{"compound": "rutile vanadium dioxide", "system": "substitutional tantalum on the vanadium site (Ta_V), site fraction 1/8", "method": "DFT-r2SCAN", "DOS within ~0.4 eV of EF [states/eV per atom]": 0.384, "spin polarization near the Fermi level [%]": 99.69, "cell spin magnetic moment [μB]": 8, "highest spin magnetic moment among all atomic sites [μB]": 1.308}
{"compound": "TaMoSe4", "space_group": "P-6m2", "system": "Nb substituting for Ta, 1 in 4", "method": "rev-vdW-DF2", "DOS within ~0.4 eV of EF [states/eV per atom]": 0.371}
{"compound": "copper(II) sulfide", "space_group": "Cmcm, no. 63", "system": "substitutional phosphorus on the sulfur site (P_S) (5-fold site), with 5.56% phosphorus", "method": "DFT (LDA)", "DOS within ~0.4 eV of EF [states/eV per atom]": 0.335}
{"compound": "PtNi7", "space_group": "C2/m", "system": "Pd substituting for Ni (site 4 of 4), 14.3% Pd", "method": "AM05", "DOS within ~0.4 eV of EF [states/eV per atom]": 1.510, "spin polarization near the Fermi level [%]": -58.26, "cell spin magnetic moment [μB]": 4.671, "highest spin magnetic moment among all atomic sites [μB]": 0.744}
{"compound": "Ru-Cu-Ag compound Ru₄Cu₃Ag", "space_group": "R3̄m, no. 166", "method": "DFT-PBEsol", "DOS within ~0.4 eV of EF [states/eV per atom]": 1.124, "ΔE_mix vs. R3̄m RuCu and R3̄m RuAg [meV atom⁻¹]": 22.49}
{"compound": "zirconium titanium silicide (ZrTiSi₄)", "space_group": "F222, no. 22", "system": "substitutional arsenic on the silicon site (As_Si) (next to 9 Si, 2 Ti and 3 Zr), with 25% arsenic", "method": "DFT-PBEsol", "DOS within ~0.4 eV of EF [states/eV per atom]": 0.331}
{"compound": "palladium platinum germanide (Pd₃PtGe₄)", "space_group": "Pm, no. 6", "method": "DFT-PBE", "DOS within ~0.4 eV of EF [states/eV per atom]": 0.270}
{"compound": "PtCu4", "space_group": "Immm", "system": "neutral Pt vacancy, 35-atom cell", "method": "DFT-PBEsol", "DOS within ~0.4 eV of EF [states/eV per atom]": 0.368}
{"compound": "titanium tantalum carbide (TiTaC₂)", "space_group": "P2/m, no. 10", "method": "SCAN", "DOS within ~0.4 eV of EF [states/eV per atom]": 0.271}
{"compound": "Co-Cu compound CoCu₅", "space_group": "P3̄m1, no. 164", "system": "substitutional palladium on the copper site (Pd_Cu) (site 1 of 3), with 5% palladium", "method": "rev-vdW-DF2", "DOS within ~0.4 eV of EF [states/eV per atom]": 0.572, "spin polarization near the Fermi level [%]": -41.94, "cell spin magnetic moment [μB]": 6.385, "highest spin magnetic moment among all atomic sites [μB]": 1.570}
{"compound": "Re3Al", "space_group": "Cmcm", "system": "C substituting for Al, 1 in 6", "method": "DFT-r2SCAN", "DOS within ~0.4 eV of EF [states/eV per atom]": 0.636}
{"compound": "Al-Cu compound Al₂Cu", "space_group": "P3̄m1, no. 164", "system": "substitutional silver on the copper site (Ag_Cu), in-plane biaxial strain of +2%, (0001) orientation (pseudocubic {111}), 1-in-9 substitution", "method": "PBE+rVV10L", "DOS within ~0.4 eV of EF [states/eV per atom]": 0.297}
{"compound": "ZrTiPb2", "space_group": "Pmma", "system": "W substituting for Ti, 12.5% W", "method": "TPSS", "DOS within ~0.4 eV of EF [states/eV per atom]": 0.707}
{"compound": "FeCo4Pd", "space_group": "Cm", "method": "DFT-r2SCAN", "DOS within ~0.4 eV of EF [states/eV per atom]": 0.786, "spin polarization near the Fermi level [%]": -68.00, "highest spin magnetic moment among all atomic sites [μB]": 2.870}
{"compound": "titanium niobium tantalum carbide (TiNb₂TaC₄)", "space_group": "P2/m, no. 10", "system": "neutral tantalum vacancy (V_Ta), supercell of 32 atoms", "method": "r2SCAN+D3(BJ)-ATM+SOC", "DOS within ~0.4 eV of EF [states/eV per atom]": 0.264}
{"compound": "hexagonal Pd₂Ge", "method": "DFT (LDA)", "DOS within ~0.4 eV of EF [states/eV per atom]": 0.249}
{"compound": "strontium neodymium chromium oxide (SrNdCrO₄)", "space_group": "I4mm, no. 107", "method": "DFT-PBEsol", "DOS within ~0.4 eV of EF [states/eV per atom]": 0.897, "spin polarization near the Fermi level [%]": 98.20, "highest spin magnetic moment among all atomic sites [μB]": 3.007}
{"compound": "B19′ NiTi", "system": "substitutional silver on the nickel site (Ag_Ni), 25% Ag doping, -1.5% biaxial strain in the (010) plane", "method": "DFT-r2SCAN", "DOS within ~0.4 eV of EF [states/eV per atom]": 0.961}
{"compound": "Pt2GeSi", "space_group": "Pmn21", "method": "DFT-PBEsol", "DOS within ~0.4 eV of EF [states/eV per atom]": 0.251}
{"compound": "Ru-Rh-Co compound Ru₂Rh₃Co₃", "space_group": "P3m1, no. 156", "system": "substitutional zinc on the rhodium site (Zn_Rh) (site 1 of 3), with 16.7% zinc", "method": "DFT (LDA)", "DOS within ~0.4 eV of EF [states/eV per atom]": 1.357, "spin polarization near the Fermi level [%]": -9.18, "cell spin magnetic moment [μB]": 6.765, "highest spin magnetic moment among all atomic sites [μB]": 1.810}
{"compound": "PdNi2", "space_group": "P-3m1", "system": "neutral Pd vacancy, 27-atom cell", "method": "DFT-PBEsol", "DOS within ~0.4 eV of EF [states/eV per atom]": 1.532, "spin polarization near the Fermi level [%]": -61.65, "cell spin magnetic moment [μB]": 14.99, "highest spin magnetic moment among all atomic sites [μB]": 0.784}
{"compound": "rock-salt silicon carbide", "space_group": "Fm3̄m, no. 225", "system": "substitutional aluminum on the silicon site (Al_Si), with 12.5% aluminum", "method": "GFN1-xTB (tight binding)", "DOS within ~0.4 eV of EF [states/eV per atom]": 0.256}
{"compound": "hafnium zirconium nitride (Hf₅ZrN₆)", "space_group": "P2/m, no. 10", "method": "r2SCAN+rVV10", "DOS within ~0.4 eV of EF [states/eV per atom]": 0.282}
{"compound": "T2-V₅B₂Si", "method": "LAK", "DOS within ~0.4 eV of EF [states/eV per atom]": 0.373}
{"compound": "Fe2Si", "space_group": "Fmmm", "method": "DFT-PBEsol", "DOS within ~0.4 eV of EF [states/eV per atom]": 0.860, "spin polarization near the Fermi level [%]": 22.66, "highest spin magnetic moment among all atomic sites [μB]": 1.177}
{"compound": "Ga2Al2Bi3As", "space_group": "Fmm2", "method": "DFT-PBEsol", "remark": "doubtful", "DOS within ~0.4 eV of EF [states/eV per atom]": 0.050}
{"compound": "Zr3NbC4", "space_group": "R-3m", "system": "neutral Zr-on-Nb antisite, 32-atom cell", "method": "DFT-PBEsol", "DOS within ~0.4 eV of EF [states/eV per atom]": 0.227}
{"compound": "hafnium zirconium titanium nitride (Hf₂Zr₂TiN₅)", "space_group": "R3m, no. 160", "method": "DFT (LDA)", "DOS within ~0.4 eV of EF [states/eV per atom]": 0.327}
{"compound": "L21 CrCo₂Al", "system": "substitutional molybdenum on the chromium site (Mo_Cr), site fraction 1/8", "method": "DFT-PBEsol", "DOS within ~0.4 eV of EF [states/eV per atom]": 0.839, "spin polarization near the Fermi level [%]": 81.94, "cell spin magnetic moment [μB]": 24, "highest spin magnetic moment among all atomic sites [μB]": 1.741}
{"compound": "SrAg₄SbBi", "space_group": "R3m, no. 160", "system": "substitutional mercury on the silver site (Hg_Ag) (next to 9 Ag, 1 Bi, 3 Sb and 1 Sr), site fraction 1/16", "method": "DFT-r2SCAN", "DOS within ~0.4 eV of EF [states/eV per atom]": 0.190}
{"compound": "niobium molybdenum nitride (NbMoN₂)", "space_group": "P6₃/mmc, no. 194", "system": "substitutional carbon on the nitrogen site (C_N), site fraction 1/16", "method": "DFT-PBE", "DOS within ~0.4 eV of EF [states/eV per atom]": 0.327}
{"compound": "AgAl3", "space_group": "Cmmm", "system": "neutral Al vacancy (next to 2 Ag and 10 Al), 32-atom cell", "method": "DFT-PBEsol", "DOS within ~0.4 eV of EF [states/eV per atom]": 0.367}